Calculated properties

compound & symmetry & functional & remark & highest optical phonon frequency at Γ [cm-1] \\
\hline
TaHfC$_{2}$ & P4/mmm & PET-OMAD-S (machine-learned potential) & without LO-TO splitting & 633 \\